Computed values

[r²SCAN + SOC] copper chromium hafnium sulfide (CuCrHfS₄) [Imma]: μ_orb of Cr (spins ∥ b) = -0.017 Bohr magnetons, orbital contribution to the Cr magnetic moment with spins oriented along the a axis = -0.018 Bohr magnetons
[r²SCAN + SOC] silver manganese aluminum telluride (Ag₂MnAlTe₄) [I4̄]: manganese orbital moment m_orb for S ∥ c = 0.037 Bohr magnetons, tellurium orbital moment m_orb for S ∥ c = 0.029 Bohr magnetons, orbital contribution to the Mn magnetic moment with spins oriented along the a axis = 0.047 Bohr magnetons, orbital contribution to the Te magnetic moment with spins oriented along the a axis = 0.031 Bohr magnetons
[r²SCAN + SOC] Mn2CoInC [P4/mmm]: orbital contribution to the C magnetic moment with spins oriented along the a axis = -0.001 Bohr magnetons
[r²SCAN + SOC] Cs₂NaMoCl₆ double perovskite: chlorine orbital moment m_orb for S ∥ c = 0.002 Bohr magnetons, orbital contribution to the Cl magnetic moment with spins oriented along the a axis = 0.002 Bohr magnetons
[r²SCAN + SOC] sodium lead vanadium chloride (Na₂PbVCl₆) [R3]: lead orbital moment m_orb for S ∥ c = -0.008 Bohr magnetons, orbital contribution to the Pb magnetic moment with spins oriented along the a axis = -0.009 Bohr magnetons
[r²SCAN + SOC] manganese platinum selenide (Mn₂PtSe₆) [C2/m]: Mn orbital moment for magnetization along [302] = 0.031 Bohr magnetons
[r²SCAN + SOC] Ag₂Cr₂GeS₆ [C2/m]: orbital moment of Cr with magnetisation in the [1 0 −0.13] direction = -0.017 Bohr magnetons, μ_orb of Cr (spins ∥ b) = -0.019 Bohr magnetons
[r²SCAN + SOC] FePd4PtP [P4/mmm]: iron orbital moment m_orb for S ∥ c = 0.067 Bohr magnetons, platinum orbital moment m_orb for S ∥ c = 0.079 Bohr magnetons, orbital contribution to the Fe magnetic moment with spins oriented along the a axis = 0.065 Bohr magnetons, orbital contribution to the Pt magnetic moment with spins oriented along the a axis = 0.071 Bohr magnetons